{"compound": "reaction Al(CH3)3* → Al(CH3)2* + CH3* on Al/Sc-terminated Al3Sc(111) precovered with 2.5 Me-amd per nm²", "system": "2.03 nm² cell, Me-amd: N,N'-dimethylacetamidinate", "method": "harmonic transition-state theory on optB88-vdW//rev-vdW-DF2", "remark": "the same calculation in rev-vdW-DF2 missed its lab check on clean surfaces' barriers; the layer rearranges into a higher form than its reference, and a lower one may exist; the barrier may be too high, as the path starts above the reactants' lowest state; the surface itself rearranges", "log₁₀ of the forward rate constant kf (s⁻¹) at 200 °C": 4.2, "log₁₀ of the forward rate constant kf (s⁻¹) at 300 °C": 5.5, "log₁₀ of the forward rate constant kf (s⁻¹) at 400 °C": 6.4}
{"compound": "the reaction HCHO* → CH2* + O* on Mo(110) precovered with 1.8 CH2CHCHCH2 per nm²", "system": "1.12 nm² cell", "method": "harmonic transition-state theory on optB88-vdW//rev-vdW-DF2", "remark": "the same calculation in rev-vdW-DF2 missed its lab check on clean surfaces' barriers; the layer has a lower arrangement that the search missed", "log₁₀ of the forward rate constant kf (s⁻¹) at 200 °C": 8.6, "log₁₀ of the forward rate constant kf (s⁻¹) at 300 °C": 9.5, "log₁₀ of the forward rate constant kf (s⁻¹) at 400 °C": 10.1, "log₁₀(k_−1/s⁻¹), reverse step, per site with θ = 1 for each reacting adsorbate, T = 300 °C": -5.2}
{"compound": "reaction Hf(CH3)2(Cp)* → Hf(CH3)2* + (Cp)* on Hf/N-terminated HfN(100)", "method": "harmonic transition-state theory on r2SCAN+rVV10//rev-vdW-DF2", "remark": "the same calculation in rev-vdW-DF2 missed its lab check on barriers; a much lower path may exist; no saddle, and the path may rise further", "log₁₀ of the forward rate constant kf (s⁻¹) at 200 °C": -8.2, "log₁₀ of the forward rate constant kf (s⁻¹) at 300 °C": -4.4, "log₁₀ of the forward rate constant kf (s⁻¹) at 400 °C": -1.7, "log₁₀(k_−1/s⁻¹), reverse step, per site with θ = 1 for each reacting adsorbate, T = 300 °C": -1.6}
{"compound": "reaction Ir(C2H4)2(Cp)* → Ir(C2H4)(Cp)* + C2H4* on Ir(211) precovered with 5.5 H per nm²", "system": "supercell area of 1.82 nm²", "method": "harmonic transition-state theory on r2SCAN+rVV10//rev-vdW-DF2", "remark": "the same calculation in rev-vdW-DF2 missed its lab check on clean surfaces' barriers; an adsorbate's ring lies on the surface, and has nearly left its metal; may be too fast, as any rise to the separated fragments isn't counted", "log₁₀ of the forward rate constant kf (s⁻¹) at 200 °C": 8.9, "log₁₀ of the forward rate constant kf (s⁻¹) at 300 °C": 9.7, "log₁₀ of the forward rate constant kf (s⁻¹) at 400 °C": 10.2}